DFT results

Formula	System	Functional	net Bader charge on the Se atom in the outermost atomic layer [e]	QTAIM charge of the Se atom in the second atomic layer [e]	Bader charge of the Se atom in the third atomic layer [e]	Selenium Bader charge, fourth atomic layer [e]	Bader atomic charge of Se in layer 6 [e]
clean InAs(110)	neutral Se atom on As's site, 1.57 nm² cell	r²SCAN+rVV10	-0.83	-0.87	-0.88	-0.86	-0.87